DFT results

Task: estimate the r2SCAN+rVV10 result for SnIn3Ag12 in P4/mmm.
Answer: N(E) within ~0.4 eV of E_F 0.282 states/eV per atom

Task: estimate the DFT-HSE06 result for Ag3Ga2InSeS5 in P1.
Answer: calculated bandgap energy 1.88 eV

Task: estimate the r2SCAN+rVV10 result for Nb2MnSe6 in C2/m (remark: not the ground state).
Answer: N(E) within ~0.2 eV of E_F 0.250 states/eV per atom, spin polarisation near the Fermi level -38.20 % and max. atomic spin moment m_s 3.444 Bohr magnetons

Task: estimate the DFT-PBEsol result for Mn3TaZr2 in P4/mmm.
Answer: average volume per atom 14.9 Å³ per atom

Task: estimate the DFT-HSE06 result for Na4Li4HfTiO8 in P-1.
Answer: calculated bandgap energy 4.49 eV

Q: What does HSE06+D3 give for Pt2HfS2Se4 in P3m1 (1 GPa)?
A: The unit cell dimension a is 3.655 Å, the lattice parameter c is 16.37 Å, the density ρ is 8.318 g/cm^3, the mean NN distance is 2.493 Å, the minimum first-shell coordination distance d_min of S is 2.411 Å and the largest S–ligand distance in the first coordination shell is 2.523 Å.

Q: What does SevenNet-0 (machine-learned potential) give for Pd11Zr9 in I4/m?
A: The average volume per atom is 18.7 Å³ per atom.

Q: What does MACE-MPA-0+D3(BJ) (machine-learned potential) give for SnCaSr2O in P4/mmm?
A: The average volume per atom is 25.0 Å³ per atom.

Task: estimate the DFT-r2SCAN result for nine-layer rhombohedral RuBaO3 (-1% biaxial strain parallel to (0001)).
Answer: out-of-plane strain normal to (0001) 0.579 %

Q: What does optB88-vdW+SOC give for FeCl2F6 in R-3?
A: The max. atomic spin moment m_s is 2.216 Bohr magnetons and the maximum magnitude of the site-projected orbital moment is 0.100 Bohr magnetons.

Q: What does DFT-r2SCAN give for VHf2TiO8 in C222 (-1% biaxial strain parallel to (100)) (remark: doubtful: the cells may be in different spin or electronic states, so their differences needn't come from the stated change)?
A: The minimum first-shell coordination distance d_min of V is 1.949 Å and the largest V–ligand distance in the first coordination shell is 1.949 Å.

Q: What does rev-vdW-DF2 give for C2H3CuClN in P2_1/m?
A: The average volume per atom is 12.6 Å³ per atom.

Task: estimate the DFT-HSE06 result for ZnBa3P2O in P4/mmm (3 GPa).
Answer: unit cell dimension a 4.445 Å, lattice parameter c 10.34 Å, density ρ 4.513 g/cm^3, mean NN distance 2.471 Å, minimum first-shell coordination distance d_min of P 2.177 Å and largest P–ligand distance in the first coordination shell 2.177 Å

Task: estimate the N12 result for Ti2SnN in P63/mmc.
Answer: N(E) within ~0.2 eV of E_F 0.732 states/eV per atom

Q: What does BLYP give for Zn3MgSe3Te in Amm2?
A: The calculated minimum vertical band gap is 0.921 eV.

Task: estimate the rev-vdW-DF2 result for InGaAlTe3 in Cm (+0.8% biaxial strain in the (001) plane).
Answer: direction-averaged hole mass m_h (harmonic mean) 0.574 mₑ, E_strained − E_unstrained 0.660 meV atom⁻¹ and average of the two in-plane principal stresses (tension taken as positive) 0.431 GPa